Simulation summary

Calculations on the reaction Rh(MeCp)(chd)* → Rh(cyclo[C(CH2)CHCHCHCH])(chd)* + H* on Rh(111) precovered with 7.6 CO per nm² (1.57 nm² cell, chd: 1,3-cyclohexadiene) with RPBE//rev-vdW-DF2 yield a change in transition-state energy from the clean surface, with both energies relative to the gas of 0.29 eV.

With optB88-vdW//rev-vdW-DF2, we obtain for CH3CH(CH3)OH* → CH3C(CH3)OH* + H* over Mo(110) carrying 1.1 PhMe/nm² (1.75 nm² surface supercell) (remark: the same calculation in rev-vdW-DF2 missed its lab check on clean surfaces' barriers; the clean surface's cell may differ in width) a change in transition-state energy from the clean surface, with both energies relative to the gas of 0.08 eV.

Calculations on the reaction Ru(dmbd)(CO)3* → Ru(dmbd)(CO)2* + CO* on Ru(10-15) precovered with 1.2 dmbd per nm² (1.69 nm² cell, dmbd: 2,3-dimethylbutadiene) with optB88-vdW//rev-vdW-DF2 (remark: the same calculation in rev-vdW-DF2 missed its lab check on clean surfaces' barriers; the clean surface was searched harder than the layer; only an estimate, as no saddle converged; it binds differently on the clean surface) yield a change in transition-state energy from the clean surface, with both energies relative to the gas of 0.62 eV.